DFT results

Compound; Symmetry; System; Theory; Remark; Result
tetragonal zirconia; -; substitutional niobium impurity at the zirconium site, in the growth limit that most favours this defect; r²SCAN with HSE06 band edges; -; defect formation energy E^f for a mid-gap Fermi level -0.81 eV
orthorhombic Zn₂AuPt; Pmm2; 197Au Mössbauer parameters; r2SCAN; -; "Au quadrupole splitting -0.43 mm/s; V_zz at the Au nucleus -3.65 ×10²¹ V/m²; Au-site field-gradient asymmetry parameter 0.83"
wurtzite-derived Zn₂PN₃; -; -; r2SCAN; signs depend on the cell's orientation; r23 (ionic) -0.08 pm/V
Ba2TiO3F; P4/nmm; -; HSE06; -; calculated band gap 1.7 eV
hexagonal Mn₂GeC; P6₃/mmc; -; r²SCAN+SOC; -; "Mn orbital magnetic moment (spin quantization axis along c) 0.005 μ_B; orbital moment per Mn atom (M ∥ a) 0.012 μ_B"
hexagonal Ca₃CoC₃N₃; P6₃/m; T = 300 K; r2SCAN; -; "median heat-carrier MFP 15 nm; median phonon scattering time for heat-carrying modes 4.2 ps"
tetragonal Pt₅Pd₃; P4/mmm; -; r2SCAN; -; "spin stiffness D 566 meV Å²; exchange stiffness parameter 4.7 pJ/m"
monoclinic InSiTe₃; C2/m; -; r²SCAN+rVV10; -; "rms vibrational amplitude of indium along a single axis at T = 0 K 0.045 Å; rms vibrational amplitude of silicon along a single axis at T = 0 K 0.051 Å; rms vibrational amplitude of tellurium along a single axis at T = 0 K 0.042 Å"
cubic InSm₃N; Pm-3m; -; r2SCAN; -; E_form -1.1 eV/atom
monoclinic guanidinium hexafluorosilicate; C2/m; -; r²SCAN+rVV10; -; "rms displacement of N along the a axis at 298 K 0.151 Å; rms displacement of N along the b axis at 298 K 0.151 Å; u_rms,∥c(N, 298 K) 0.194 Å; rms displacement of H along the a axis at 298 K 0.183 Å; rms displacement of H along the b axis at 298 K 0.183 Å; u_rms,∥c(H, 298 K) 0.240 Å"
orthorhombic AlIn₂N₃; Cmc2₁; neutral aluminum vacancy, μ_Al at the Al-rich limit; r2SCAN; -; unrelaxed formation energy E_f 10.48 eV
triclinic Mn₂K₂Br₇; P-1; -; r²SCAN+U+rVV10; -; "occupation n_3p per K atom 6.0; mean energy of the filled potassium 3p states measured from the valence band edge -12.23 eV; occupation n_3d per Mn atom 5.2; mean energy of the filled manganese 3d states measured from the valence band edge -3.46 eV; occupation n_4p per Br atom 5.6; mean energy of the filled bromine 4p states measured from the valence band edge -1.64 eV"
BaZnGe; P63/mmc; electrons; HSE06+SOC; -; 600 K Seebeck coefficient when doped to 1e+19 carriers per cubic centimeter -2 μV K⁻¹
La3CoTe; P63/m; -; r²SCAN+SOC; -; "La orbital magnetic moment (spin quantization axis along c) -0.012 μ_B; orbital contribution to the La magnetic moment with spins oriented along [0.48 1 0] -0.014 μ_B; orbital contribution to the Co magnetic moment with spins oriented along [0.48 1 0] 0.063 μ_B"
monoclinic Ir₂RuLa₆; P2₁/c; -; r2SCAN; -; "V_zz at the Ir nucleus -21.6 ×10²¹ V/m²; Ir-site field-gradient asymmetry parameter 0.18"
alpha-chromium oxyhydroxide; R3m; -; r²SCAN+SOC; -; orbital contribution to the Cr magnetic moment with spins oriented along [−0.26 −0.13 1] -0.024 μ_B